{"compound": "SiGe", "space_group": "P3m1", "system": "at 6 GPa", "method": "LDA", "lowest optical phonon frequency at Γ (imaginary shown as negative) [cm^-1]": 54.96}